DFT results

With r²SCAN ΔSCF, we obtain for a Zn atom (neighbours O at 1.89, 1.93 and 2.14 Å; H at 1.67 Å; nearest metal Zn at 2.80 Å; 1.67 Å from the defect) at an O vacancy holding one H (charge -1; as H on metal; the missing O was bonded to 1 In and 2 Zn; nearest metals Zn at 1.2 Å, In at 1.9 Å, Zn at 2.1 Å, Ga at 3.1 Å and Zn at 3.7 Å) in low-density a-InGaZnO4 model with ρ = 5.53 g·cm⁻³ (remark: not checked against measurements; a learned potential made the glass; metals trap two of the electrons, and in HSE06 such forms are almost never as stable as charge +1; includes a lasting rearrangement of the glass; without the cell's charged background, about 0.2 eV higher per unit of positive charge) a Zn 2p core-level shift (CLS) from the mean Zn binding energy in the pristine film of 0.16 eV.